Computed values

monoclinic In2SiTe5 (C2, #5) | hybrid DFT (HSE06) | theoretical E_gap: 1.19 eV
orthorhombic B2In3Ti4 (Pmmm, #47) | DFT (r2SCAN) | mass density: 6.52 g/cm3 | formation energy with respect to competing phases: 71 meV atom⁻¹ | cohesive energy E_c: 4.75 eV atom⁻¹ | electronic DOS g(E_F): 0.36 per eV per atom
triclinic As2Co3O8 (P-1, #2) | r2SCAN+U | average potential for lithium uptake down to 1.5 V: 2.65 V | specific capacity Q for Li at potentials ≥ 1.5 V: 354 mAh/g | volumetric change when discharged against lithium to a 1.5 V cut-off: 25 % | share of the capacity that could be charge-compensated by complete reduction of cobalt: 100 %
awaruite (FeNi3), (111) surface | DFT (r2SCAN) | surface energy σ: 2.26 J/m2
orthorhombic AgMoO5Sc (Pna21, #33) | DFT (r2SCAN) | mass density: 4.24 g/cm3 | formation energy with respect to competing phases: 77 meV atom⁻¹ | cohesive energy E_c: 5.59 eV atom⁻¹
Sc3GaO6 (P-6m2) | the learned potential PET-MAD, at its own relaxed structure and not DFT's | volume after relaxation with a machine learning potential: 11.65 Å3/atom | ML-potential energy of formation for structures optimised with the same potential: -3.357 eV atom⁻¹ | formation energy with respect to competing phases, with relaxations and energies from the same ML interatomic potential: 74 meV atom⁻¹
trigonal Ge4Rh (P3121, #152) | DFT (r2SCAN) | G: 54 GPa | Young's modulus E: 140 GPa
monoclinic ErFeZn2 (C2/m, #12) | DFT (r2SCAN) | mass density: 8.41 g/cm3 | formation energy with respect to competing phases: 55 meV atom⁻¹ | electronic DOS g(E_F): 0.54 per eV per atom
Cu3NbS4 (I-4) | DFT (r2SCAN) | compression modulus: 45 GPa
rhombohedral MnNb3Se8 (R3m, #160) | r2SCAN+rVV10 | mass density: 6.12 g/cm3 | formation energy with respect to competing phases: 51 meV atom⁻¹ | cohesive energy E_c: 4.66 eV atom⁻¹
monoclinic Sb4Sr3Y2 (P21/m, #11) | DFT (r2SCAN) | E_form: -1.25 eV atom⁻¹
tetragonal CuSiW (P4/nmm, #129) | DFT (r2SCAN) | mass density: 11.46 g/cm3 | formation energy with respect to competing phases: 53 meV atom⁻¹ | cohesive energy E_c: 5.61 eV atom⁻¹ | electronic DOS g(E_F): 0.25 per eV per atom
Fe3O2(BO3) (P2/m) | r2SCAN+U, by a search for non-collinear orders | net magnetic moment (non-collinear calculation): 0.50 μB per formula unit
rhombohedral AsCdCs4HgP (R3m, #160) | DFT (r2SCAN) | mass density: 4.71 g/cm3 | formation energy with respect to competing phases: 40 meV atom⁻¹ | cohesive energy E_c: 1.76 eV atom⁻¹
hexagonal FeInO3 (P63/mmc, #194) | r2SCAN+U | theoretical E_gap: 2.01 eV
monoclinic FMnMoNaO4 (C2/c, #15) | DFT (r2SCAN) | net spin moment: 0.00 μ_B/atom